We ran r2SCAN ΔSCF on r2SCAN+rVV10 geometries on a Cl atom (bonded to Mo, and to Cu of the surface; one of 2 alike) of intact adsorbed MoOCl4 on clean Cu(111) surface (coverage 1.14 per nm²) (remark: not checked against measurements; at best metastable, as a reacted form is lower) and found that its Cl 2p3/2 binding energy shift relative to Cl bonded to Mo in gas-phase MoOCl4 (work function of the adsorbate-free surface added) is -2.44 eV, its initial-state component of the Cl 2p3/2 binding energy shift with respect to Cl bound to Mo in gaseous MoOCl4, vacuum-referenced by adding the adsorbate-free surface's work function is -0.21 eV and its Cl 2p3/2 final-state shift (screening part only) vs. Mo-bonded Cl in MoOCl4(g), after adding the adsorbate-free surface work function is -2.23 eV.
When a Cl atom (in Cl2OW; bonded to W; one of 2 alike) of reacted WOCl4 (split into Cl2OW (on Si) and 2 × Cl (on Si)) on clean Si(100)-p(2×2) with buckled dimers (coverage 0.85 per nm²) is calculated with r2SCAN ΔSCF on r2SCAN+rVV10 geometries (remark: not checked against measurements; other products may be lower; less sure, as electrons probably drifted into a level that the hole pulls down), the Cl 2p3/2 core-level shift with respect to W-bound Cl in gaseous WOCl4 is -1.58 eV and the final-state effect on the Cl 2p3/2 core-electron binding energy shift from Cl bonded to W in gaseous WOCl4 is -1.79 eV.
We ran HSE06 ΔSCF on r2SCAN+rVV10 geometries on a Cl atom (no bond to the surface; accepting 4 H bonds from O) of reacted SiMe2Cl2 (split into C2H6ClSi (on O) and Cl (with no bond to the surface)) on amorphous Al2O3 with 7.2 OH per nm² (coverage 0.90 per nm²) (remark: not checked against measurements; one small patch, and a learned potential made the glass; the surface is metastable, as it has a lower form; other products may be lower) and found that its core-level Cl 2p3/2 binding-energy shift (relative to Cl bonded to Si in gaseous SiMe2Cl2) is -2.84 eV.
We ran r2SCAN ΔSCF on r2SCAN+rVV10 geometries on a Cl atom (bonded to Hf, and to Hf of the surface) of intact adsorbed HfCl4 on amorphous HfO2 surface with OH at an areal density of 6.7 nm⁻² (coverage 0.84 per nm²) (remark: not checked against measurements; one small patch, and a learned potential made the glass) and found that its Cl 2p3/2 core-level shift with respect to Hf-bound Cl in gaseous HfCl4 is -2.93 eV, its Cl 2p3/2 binding-energy shift excluding final-state relaxation, relative to Cl bound to Hf in gaseous HfCl4 is -1.75 eV and its final-state effect on the Cl 2p3/2 core-electron binding energy shift from Cl bonded to Hf in gaseous HfCl4 is -1.18 eV.
When a Cl atom (in Cl4Ta; bonded to Ta, and to 2 Mo of the surface; one of 2 alike) of the adsorbed product of the step TaCl5 → TaCl4* + Cl* on clean Mo(110) surface (coverage 0.89 per nm²) is calculated with RPBE ΔSCF on r2SCAN+rVV10 geometries (remark: not checked against measurements; the product may have lower forms), the chemical shift ΔEb of the Cl 2p3/2 photoelectron line against its mean position for the different Ta-bonded Cl atoms in TaCl5 vapour, on adding the substrate's work function before adsorption is -2.17 eV.
We ran r2SCAN ΔSCF on r2SCAN+rVV10 geometries on a Cl atom (bonded to Ir of the surface) of reacted Si2Cl6 (split into Cl2Si (on Ir and O), Cl3OSi (with O from the slab, on Ir) and Cl (on Ir)) on Ir(111)-(2×2) with 0.25 ML of O in fcc sites (coverage 0.98 per nm²) (remark: not checked against measurements; other products may be lower) and found that its Cl 2p3/2 binding energy shift relative to Cl bonded to Si in gas-phase Si2Cl6 (work function of the adsorbate-free surface added) is -3.80 eV, its initial-state component of the Cl 2p3/2 binding energy shift with respect to Cl bound to Si in gaseous Si2Cl6, vacuum-referenced by adding the adsorbate-free surface's work function is -0.77 eV and its Cl 2p3/2 final-state shift (screening part only) vs. Si-bonded Cl in Si2Cl6(g), after adding the adsorbate-free surface work function is -3.03 eV.
We ran PBEsol ΔSCF on r2SCAN+rVV10 geometries on a Cl atom (bonded to B; one of 3 alike) of intact adsorbed BCl3 on amorphous Si3N4 slab terminated by NH2 (4.3 nm⁻²) and NH (4.3 nm⁻²) (coverage 0.86 per nm²) (remark: not checked against measurements; one small patch, and a learned potential made the glass; the surface is metastable, as it has a lower form) and found that its Cl 2p3/2 core-level shift with respect to B-bound Cl in gaseous BCl3 is -3.98 eV.
We ran RPBE ΔSCF on r2SCAN+rVV10 geometries on a Cl atom (bonded to 3 W of the surface; one of 2 alike) of reacted AlCl3 (split into AlCl (on W) and 2 × Cl (on W)) on clean W(110) surface (coverage 0.88 per nm²) (remark: not checked against measurements; other products may be lower) and found that its Cl 2p3/2 binding energy shift relative to Cl bonded to Al in gas-phase AlCl3 (work function of the adsorbate-free surface added) is -1.99 eV.
We ran r2SCAN ΔSCF on r2SCAN+rVV10 geometries on a Cl atom (in Cl3Hf; bonded to Hf; one of 3 alike) of the adsorbed product of the step O-H* + HfCl4 → O-HfCl3* + HCl on α-cristobalite SiO2(101) slab terminated by 2.4 Me3SiO and 2.4 OH groups per nm² of surface (coverage 0.61 per nm²) (remark: not checked against measurements; one of several forms of this termination; the product may have lower forms) and found that its Cl 2p3/2 core-level shift with respect to Hf-bound Cl in gaseous HfCl4 is -1.60 eV, its Cl 2p3/2 binding-energy shift excluding final-state relaxation, relative to Cl bound to Hf in gaseous HfCl4 is -0.64 eV and its final-state effect on the Cl 2p3/2 core-electron binding energy shift from Cl bonded to Hf in gaseous HfCl4 is -0.96 eV.
We ran RPBE ΔSCF on r2SCAN+rVV10 geometries on a Cl atom (in AlCl2; bonded to Al) of the adsorbed product of the step AlCl3 → AlCl2* + Cl* on clean Rh(111) surface (coverage 1.01 per nm²) (remark: not checked against measurements; the product may have lower forms) and found that its Cl 2p3/2 binding energy shift relative to Cl bonded to Al in gas-phase AlCl3 (work function of the adsorbate-free surface added) is -2.99 eV.
When a Cl atom (bonded to Si of the surface) of reacted TiCl4 (split into Cl3Ti (on Ni and Si) and Cl (on Si)) on bare NiSi(010), in the setting Pnma, whose b is the shortest axis (coverage 0.89 per nm²) is calculated with RPBE ΔSCF on r2SCAN+rVV10 geometries (remark: not checked against measurements; the thin slab distorts; the surface is metastable, as it has a lower form; other products may be lower), the Cl 2p3/2 binding energy shift relative to Cl bonded to Ti in gas-phase TiCl4 (work function of the adsorbate-free surface added) is -2.97 eV.
When a Cl atom (bonded to Mo, and to Ru of the surface) of intact adsorbed MoO2Cl2 on pristine RuAl (110) facet (coverage 1.00 per nm²) is calculated with PBEsol ΔSCF on r2SCAN+rVV10 geometries (remark: not checked against measurements; partly dissociated, with a bond stretched by over 18%; at best metastable, as a reacted form is lower), the Cl 2p3/2 binding energy shift relative to Cl bonded to Mo in gas-phase MoO2Cl2 (work function of the adsorbate-free surface added) is -2.77 eV.